Simulation summary

1. bare Ti(0001) slab, Cl atom (in Cl4Mo; bonded to Mo, and to 3 Ti of the surface; one of 3 alike) of the adsorbed product of the step MoCl5 → MoCl4* + Cl*, coverage 0.84 per nm²: r2SCAN+rVV10 (remark: the product may have lower forms) interatomic distance between bonded Cl and Mo atoms 2.57 Å, shortest Cl(adsorbate)–Ti(surface) bond length 2.52 Å, d<sub>max</sub>(Cl–Ti) to the surface 2.63 Å, vertical offset Δz from the highest non-H atom of the pre-adsorption surface 1.8 Å